Computed values

r2SCAN predicts that Cr$_{2}$Ir (Cmcm, no. 63) (+3% biaxial strain in the (001) plane, other dimensions held) (remark: doubtful: the average over energy may be far from the value at the Fermi level itself, and can even change the other way) has a density of states within about 0.2 eV of the Fermi level of 1.056 states/eV per atom. r2SCAN predicts that PbPdS (Pca2$_{1}$, no. 29) has a volume of 20.8 Å³ per atom. r2SCAN predicts that Hf$_{2}$InOs (P4/mmm, no. 123) (on the lattice of Hf2FeIn) has a mean distance to the nearest neighbour of 2.815 Å and a mean distance from the Os site to its 8 nearest neighbours of 2.741 Å. AK13 gives Al$_{2}$S$_{2}$Se$_{3}$Zn$_{2}$ (P$\bar{3}$m1, no. 164) a calculated band gap of 1.30 eV. LDA+SOC gives Ge$_{2}$Pt$_{2}$Y (P4/nmm, no. 129) a density of states within about 0.2 eV of the Fermi level of 0.542 states/eV per atom. HSE06+D3(BJ) predicts that HfNbTe$_{8}$Zr$_{2}$ (P2/m, no. 10) has a volume of 26.5 Å³ per atom. MACE-MPA-0 (machine-learned potential) gives CGaTa$_{2}$ MAX phase a volume of 14.4 Å³ per atom. MACE-MPA-0 (machine-learned potential) gives Mn2Zn2N (P4/mmm) a lowest optical phonon at the zone centre (negative if imaginary) of -68.74 cm⁻¹.